DFT results

* ScPdB4 [Pbam]: r2SCAN unscreened plasma energy of free electrons 2.98 eV, least unscreened plasma energy over polarisations 2.24 eV, lowest plasmon 20.46 eV, sunlight absorbed by an opaque piece 50 %, daylight through a 10 nm film 32 %, width of hyperbolic range 0.00 eV
* Ni2Pd2Cu [Cmmm, #65]: r2SCAN log moment slope with log volume 0.62, hydrostatic bulk modulus 182 GPa